First-principles data

Experimentally, PbFe0.5Nb0.5O3 (alloy, rhombohedral perovskite, R3) has an ordered moment of 0.8 μB (polycrystal, for Fe, 77 K, neutron diffraction). At the DFT (PBE) level, Pb2FeNbO6 [P4/mmm] shows a density of states within about 0.2 eV of the Fermi level of 0.268 states/eV per atom, a spin polarisation near the Fermi level of -48.62 % and a largest spin moment on one atom of 3.479 μB.